r²SCAN predicts that P on Ga's site in wurtzite GaN in P63mc (charge +2, C3v symmetry, local vibrational mode: the 4th highest of 5, 2-fold degenerate, in a phonon gap) (remark: its lab check passed, but had no case like this) has a wave number within the harmonic approximation of 364 1/cm.
HSE06 on r2SCAN geometries gives 1.0×10²¹ cm⁻³ Bi-doped SiC (polytype 4H, P63mc, C-site dopant fraction 2.08%) (periodic supercell, dopant charge state q = 0, h site next to 4 Si, undoped r2SCAN cell parameters, site point group 3m, SOC not included) (remark: this method missed its lab check; another form is close in energy, and other methods may prefer it) an electron effective mass from the plasma frequency (undoped host, rigid bands, same n) of 0.421 m0 and a bare plasma energy for the same number of electrons in the rigid bands of the undoped host of 1.82 eV.
rev-vdW-DF2 predicts that an adlayer of CH2CHCH2 on Si-terminated CoSi2(111) (1.12 nm² cell) has a work function at a coverage of 0.9 per nm² of 4.49 eV, an average Bader charge per adsorbate at a coverage of 0.9 nm⁻² of -0.85 e, a work function at a coverage of 1.8 per nm² of 4.04 eV, an average Bader charge per adsorbate at a coverage of 1.8 nm⁻² of -0.90 e, a work function at a coverage of 2.7 per nm² of 3.85 eV and an average Bader charge per adsorbate at a coverage of 2.7 nm⁻² of -1.06 e.
harmonic transition-state theory on r2SCAN+rVV10//rev-vdW-DF2 gives the reaction of adsorbed Al(CH3)2Cl2 with adsorbed TiCl3 to give adsorbed Ti(CH3)Cl3 and adsorbed Al(CH3)Cl2 on Al-terminated γ-TiAl(110) (remark: the same calculation in rev-vdW-DF2 missed its lab check on barriers; the saddle is only one stage's, and another may be higher; DFT didn't follow the whole path; the saddle is mainly another motion than the bond's breaking; the slab's lower magnetic state isn't used) a log10 of the reverse rate constant in s⁻¹ at 300 °C, per site at unit coverages of -0.1.
HSE06-D3(BJ)//r2SCAN+rVV10 gives the reaction GaCl2* → GaCl* + Cl* (decomposition of an adsorbed fragment; the group's Cl moves to a surface Si atom that is three or more bonds from its site, and its Ga atom bonds to a surface Si atom that is two bonds from its site) at the two atoms of one dimer (Si-GaCl2 and Si-Cl) on otherwise clean Si(001)-2×1 (2.36 nm² cell) (remark: not checked against measurements; the reference surface isn't in its lowest form) a ΔE_rxn, product at the best site found of -1.05 eV.
r2SCAN+rVV10 gives the reaction Mo(NMe2)4 → C8H23MoN4* + H* (by C-H scission, on the surface's metal atoms; Mo(NMe2)4 = tetrakis(dimethylamido)molybdenum) at a full inhibitor layer of butanethiol (bound by BuSH → C4H9S* + ½ H2; 5.6 per nm²), less one molecule per cell, on pristine (100) surface of TiN (cell footprint 1.78 nm²) (remark: not checked against measurements; from a constrained structure, not a true saddle; the inhibitors move aside, over an unknown barrier; the reference layer relaxed to a lower form) a transition-state level, with the zero of energy at the separated reactants of 3.17 eV and a transition-state destabilization by the inhibitor (positive if raised), inhibited minus uninhibited surface at their respective best sites of 6.13 eV.
rev-vdW-DF2//r2SCAN+rVV10 predicts that the etch step (*O)2(*S)SiF + HCl(g) → (*O)2SiClF + *SH (HCl breaking the Si-S back bond; S in place of one of the site's O neighbours) on hydroxylated (101) face of α-cristobalite (SiO2) bearing 4.9 Q³ silanols per nm² (computational cell spanning 1.63 nm² in the surface plane) (remark: not checked against measurements) has an E_ads = E(surface + reactant) − E(surface) − E(reactant) of -0.29 eV and an E(product) − E(separated reactants) of 0.73 eV.
transition-state theory with Eckart tunneling on r2SCAN-D4//ωB97X-D3(BJ) predicts that the gas-phase oxidative addition Ir(C2H4)Cp + CH3CH2I → Ir(C2H4)(C2H5)CpI (remark: the same calculation in ωB97M-V missed its lab check on rates; may be far slower at low pressure; backside and radical paths weren't searched) has a log10 rate constant (cm3 molecule-1 s-1, 100 °C, high-P limit) of -15.4, a log10 rate constant (cm3 molecule-1 s-1, 200 °C, high-P limit) of -15.4, a log10 rate constant (cm3 molecule-1 s-1, 300 °C, high-P limit) of -15.3 and a log10 rate constant (cm3 molecule-1 s-1, 400 °C, high-P limit) of -15.3.